According to optB88-vdW, Ag<sub>5</sub>Y (P4/mmm) (remark: doubtful: it includes the strain energy of another functional's geometry) has an E<sub>f</sub> of -0.13 eV/atom.